trigonal Ga2BP3 in P3m1 was studied in r²SCAN, where its formation energy equals -0.28 eV per atom.